According to PET-OMAD-S (machine-learned potential), Hf₅TaC₆ in C2/m, #12 has a min. optical phonon freq. at Γ (imag. as negative) of 128.0 cm^-1.
According to DFT-PBEsol, Ru₂PtCuAl₂ in Cmmm, #65 has a min. optical phonon freq. at Γ (imag. as negative) of 82.17 cm^-1.
According to PET-OMat-S (machine-learned potential), Pb₃Zn₂S₂Te₃ in Cm, #8 has a min. optical phonon freq. at Γ (imag. as negative) of 25.52 cm^-1.
According to DFT-PBEsol, Ti6Ru5Ir in Immm has a min. optical phonon freq. at Γ (imag. as negative) of 133.0 cm^-1.
At the rVV10 level, YHBrI in P-3m1, #164 shows a min. optical phonon freq. at Γ (imag. as negative) of 18.56 cm^-1.
According to PET-MAD-S 1.6 (machine-learned potential), Sc3GeN in P4/mbm has a min. optical phonon freq. at Γ (imag. as negative) of 93.20 cm^-1.
At the PET-MAD-S 1.6 (machine-learned potential) level, RhAg₃Zn₄ in P4/mmm, #123 shows a min. optical phonon freq. at Γ (imag. as negative) of 59.81 cm^-1.
According to PET-OMat-S (machine-learned potential), Ni₂InTe in Pbcm, #57 has a min. optical phonon freq. at Γ (imag. as negative) of 66.02 cm^-1.
At the DFT-PBEsol level, MoCo5 in P-62m shows a min. optical phonon freq. at Γ (imag. as negative) of 177.3 cm^-1.
At the DFT-PBEsol level, HfZr₄CN₄ in Imm2, #44 shows a min. optical phonon freq. at Γ (imag. as negative) of 115.2 cm^-1.
At the SevenNet-l3i5 (machine-learned potential) level, CrIr₅ in P-62m, #189 shows a min. optical phonon freq. at Γ (imag. as negative) of 97.11 cm^-1.
At the SevenNet-l3i5 (machine-learned potential) level, IrCoNiAl₃ in Amm2, #38 shows a min. optical phonon freq. at Γ (imag. as negative) of 102.9 cm^-1.
At the vdW-DF2 level, MgSnGe2O6 in R3 shows a min. optical phonon freq. at Γ (imag. as negative) of 78.33 cm^-1.
At the MACE-MPA-0 (machine-learned potential) level, Sr₃NiAg in C2/m, #12 shows a min. optical phonon freq. at Γ (imag. as negative) of 26.32 cm^-1.
At the PET-OMat-S (machine-learned potential) level, BaAlSnH in P3m1 shows a min. optical phonon freq. at Γ (imag. as negative) of 97.86 cm^-1.
At the vdW-DF2 level, MgIrRhAl in F-43m, #216 shows a min. optical phonon freq. at Γ (imag. as negative) of 158.0 cm^-1.
According to MACE-MPA-0 (machine-learned potential), VNb₂TaO₈ in Imm2, #44 (remark: not the ground state) has a min. optical phonon freq. at Γ (imag. as negative) of 29.89 cm^-1.
According to DFT-PBEsol, SrMg₂Pt in Cmcm, #63 has a min. optical phonon freq. at Γ (imag. as negative) of 54.30 cm^-1.
According to DFT-PBEsol, Sc₄PdGa₃ in P4/mmm, #123 has a min. optical phonon freq. at Γ (imag. as negative) of 77.66 cm^-1.
According to PET-OMAD-S (machine-learned potential), Pb3Sn2S4Se in I4mm has a min. optical phonon freq. at Γ (imag. as negative) of -62.15 cm^-1.
At the DFT-PBEsol level, BaScAuTe3 in P21/m shows a min. optical phonon freq. at Γ (imag. as negative) of 22.15 cm^-1.
At the PET-OMat-S (machine-learned potential) level, Sc₂Fe₂CSn₂ in C2/m, #12 shows a min. optical phonon freq. at Γ (imag. as negative) of 85.29 cm^-1.
At the DFT-PBEsol level, Fr₂BiF₆ in P-3m1, #164 shows a min. optical phonon freq. at Γ (imag. as negative) of 38.82 cm^-1.
According to PET-MAD-S 1.6 (machine-learned potential), Sr₂Ag₂In in P4/mbm, #127 has a min. optical phonon freq. at Γ (imag. as negative) of 33.86 cm^-1.